DFT results

We ran r²SCAN on the Σ51 (551)[1-10] symmetric tilt grain boundary in rock-salt TiN and found that its shortest N-N distance is 2.67 Å, its shortest N-Ti distance is 1.99 Å and its shortest Ti-Ti distance is 2.71 Å. When W2N (R-3m, No. 166) is calculated with rev-vdW-DF2, the shortest N-N distance is 2.868 Å, the shortest N-W distance is 2.165 Å and the shortest W-W distance is 2.818 Å.